Computed values

With DFT (PBE), we obtain for rhombohedral ordered In0.5Ga0.5AlO3 (#146) a lattice constant a of 5.053 Å and a lattice constant c of 13.72 Å. With DFT (PBEsol), we obtain for monoclinic ordered Sn0.5Ge0.5Si2N4 (#6) a lattice constant a of 7.895 Å, a length of lattice vector b of 3.019 Å and a lattice constant c of 7.924 Å. With DFT (r2SCAN), we obtain for Sc replacing Ti in orthorhombic titanium monoboride (#62) (1-in-16 replacement) a lattice constant a of 6.136 Å, a length of lattice vector b of 3.059 Å, a lattice constant c of 4.581 Å, an average of the 7 shortest interatomic distances from the doping site of 2.438 Å and a change in cell volume per atom of 1.431 %. Calculations on Nb replacing Mo in hexagonal tungsten molybdenum carbide (WMo2C3) (#187) (25% Nb doping) with DFT (r2SCAN) yield a lattice constant a of 2.935 Å, a lattice constant c of 8.518 Å, an average of the 6 shortest interatomic distances from the doping site of 2.268 Å and a change in cell volume per atom of 1.740 %.